compound & space group & method & volume [Å³/atom] \\
\hline
InAl5N6 & P31m & r²SCAN & 11.1 \\